DFT results

* TeSe4 (Cc): r2SCAN+D4 enthalpy of formation 0.10 eV per atom
* Cs3RbPtTe (P21/m, monoclinic): r2SCAN+rVV10 enthalpy of formation -0.66 eV per atom